Simulation summary

rhombohedral V2ZnN [R-3m], (11-20) slab, 8.6 Å slab by r2SCAN => mean distance to the nearest neighbour 2.100 Å, distance between the film's outermost nuclei 7.517 Å, shortest distance between two atoms 1.858 Å
tetragonal Ru2NiAl3 [P4/mmm], (110) slab, 4.2 Å slab by PBEsol => density of states within about 0.2 eV of the Fermi level 1.133 states/eV per atom